the study of adsorption in the RPA (on RPBE's orbitals and structures) run on (0 0 1)-oriented As1 Li1 Pd6 surface in P4/mmm, no. 123, sites: 2 finished: ΔE_RPA (top − best non-top site) for H adsorption = 0.68 eV, RPA site-preference energy of CO (top minus best other site) = 0.51 eV